In the lab, Na2Ca3Al2F14 (I213) shows a density of 2.974 g/cm³ (verneite, from unit cell and empirical formula of natural sample, X-ray density). Calculations on Na2Ca3Al2F14 (I213) with r2SCAN0 yield a calculated minimum direct energy gap of 11.00 eV, a D_calc of 3.08 g/cm3 and an energy above the convex hull of competing phases of 1 meV per atom.